First-principles data

a-Fe₀.₆₄P₀.₁₄B₀.₁₁Si₀.₁₁
functional: r²SCAN
remark: a learned potential made the glass
mass density (ρ): 6.656 g/cm³
mean number of nearest neighbours: 11.5
average bond length: 2.482 Å
per-atom formation energy: -0.0899 eV per atom